DFT results

formula & symmetry & system & theory & remark & result \\
\hline
AlBNP & #26 & C-for-N substitution, on 1 of 8 sublattice sites & DFT (PBEsol) & - & substitution energy 2.59 eV \\
CdSe & Pmmn & - & DFT (r2SCAN) & - & lattice constant a 4.349 Å; lattice constant b 13.44 Å; lattice constant c 6.445 Å \\
intermetallic ScHfZn₂ & - & (110) surface slab, thickness ~9 Å, Y replacing the outermost Hf atoms & DFT (PBEsol) & - & work function 3.46 eV \\
CoPt2Ni & I4/mmm & - & r2SCAN+rVV10 & doubtful: it includes the strain energy of another functional's geometry & energy of formation -0.14 eV per atom \\
CaRhZn & Pnma & (010) surface, 6.6 Å film & r2SCAN+SOC & doubtful: it includes the strain energy of another functional's geometry & surface energy 1.09 J/m² \\
Cs3Ag3P2 & R-3m & - & hybrid DFT (HSE06) & - & energy of formation -0.36 eV per atom \\
intermetallic MgZrPtPd & #216 & neutral Pd-on-Zr antisite defect, pure-element reservoirs, 32-atom supercell & SevenNet-l3i5 (machine-learned potential) & - & defect formation energy 0.59 eV \\
intermetallic CsLiTlBi & #160 & (11-20) slab, 4.9 Å thin film & BEEF-vdW & - & computed band gap 0.99 eV \\
Pt₇ZnSi₂ (platinum zinc silicide) & #139 & (100) slab, 5.9 Å thin film & DFT (PBEsol) & - & density of states within about 0.2 eV of the Fermi level 0.604 states/eV per atom \\
SrInAlTe₄ (strontium indium aluminum telluride) & - & (100) surface slab, ca. 12 Å thick, in the ordered crystal's own setting & DFT (PBEsol) & - & ionization potential 5.47 eV \\
intermetallic VWAl & #156 & (11-20) slab, 4.3 Å thin film & MACE-MPA-0 (machine-learned potential) & - & surface energy 2.28 J/m² \\
CdGeLi₂Se₃Te & #8 & - & hybrid DFT (HSE06) & - & volume 26.1 Å³ per atom \\